First-principles data

At the a mean-field microkinetic model on r2SCAN+rVV10//rev-vdW-DF2 (worse than guessing on published processes) level, Ir deposition on an Ir(111) substrate by thermal ALD with sequential exposures to IrCl(CO)3 and then O2 (doses: 10 Pa for 2 s then 100 Pa for 10 s, with 5 s purges) (remark: this model missed its lab check; the model has no sink for the precursor's carbon, so any that stays limits growth; unlimited, CVD-like growth from an endless supply of gas) shows a net Ir growth per cycle (400 °C) of 200 atoms/nm².